First-principles data

We ran LAK on r2SCAN geometries on an O atom (bonded to 2 Ga and 1 Zn; 2.96 Å from the defect) at interstitial H (charge +1; as a hydroxyl; nearest metals Zn at 2.3 Å, Ga at 2.4 Å, Zn at 2.8 Å, Zn at 2.9 Å and Zn at 3.1 Å) in underdense amorphous InGaZnO4 of density 5.53 g/cm³ (remark: such values missed their lab check; a learned potential made the glass) and found that its quadrupole coupling C_Q of ¹⁷O is 5.22 MHz.
We ran r2SCAN on an O atom (bonded to 2 Ga and 1 Zn; 2.64 Å from the defect) at an O vacancy holding one H (charge -1; as H on metal; the missing O was bonded to 3 Ga; nearest metals Ga at 1.4 Å, In at 2.1 Å, Zn at 2.4 Å, Ga at 3.3 Å and Ga at 3.4 Å) in amorphous In-Ga-Zn-O (In:Ga:Zn = 1:3:2) (remark: such values missed their lab check; a learned potential made the glass; metals trap two of the electrons, and in HSE06 such forms are almost never as stable as charge +1) and found that its quadrupole coupling C_Q of ¹⁷O is 4.74 MHz and its field-gradient asymmetry η is 0.30.
We ran LAK on r2SCAN geometries on an O atom (bonded to 1 In, 1 Ga and 2 Zn; 3.09 Å from the defect) at interstitial H (charge -1; as a hydroxyl; nearest metals In at 2.5 Å, In at 2.7 Å, Zn at 2.8 Å, Zn at 2.8 Å and In at 2.9 Å) in amorphous In-Ga-Zn-O (In:Ga:Zn = 2:1:1) (remark: such values missed their lab check; a learned potential made the glass; the structure isn't a minimum in HSE06; metals trap two of the electrons, and in HSE06 such forms are almost never as stable as charge +1; includes a lasting rearrangement of the glass) and found that its quadrupole coupling C_Q of ¹⁷O is 3.81 MHz.
We ran HSE06 on r2SCAN geometries on an O atom (bonded to 2 In and 1 Ga; 3.87 Å from the defect) at an O vacancy (charge 0; the missing O was bonded to 1 In and 2 Ga; nearest metals Ga at 1.6 Å, Ga at 1.8 Å, In at 2.2 Å, Ga at 3.2 Å and Ga at 3.5 Å) in amorphous ternary oxide containing indium and gallium in a mole ratio of 1 to 2 (remark: such values missed their lab check; a learned potential made the glass) and found that its quadrupole coupling C_Q of ¹⁷O is 6.07 MHz.
When an O atom (bonded to 1 In and 3 Zn at 1.99 to 2.18 Å) in amorphous In-Ga-Zn-O (In:Ga:Zn = 1:1:4) (pristine structure from quench run 4) is calculated with r2SCAN (remark: such values missed their lab check; a learned potential made the glass), the quadrupole coupling C_Q of ¹⁷O is -2.10 MHz and the field-gradient asymmetry η is 0.80.
When an O atom (bonded to 1 In, 1 Ga and 2 Zn; 3.60 Å from the defect) at an O vacancy (charge 0; the missing O was bonded to 1 In, 2 Ga and 1 Zn; nearest metals In at 1.7 Å, Ga at 2.0 Å, Zn at 2.1 Å, Ga at 2.2 Å and In at 3.7 Å) in amorphous In-Ga-Zn oxide (In:Ga:Zn = 3:1:2) is calculated with LAK on r2SCAN geometries (remark: such values missed their lab check; a learned potential made the glass; it may ionize in a larger cell), the quadrupole coupling C_Q of ¹⁷O is -2.09 MHz.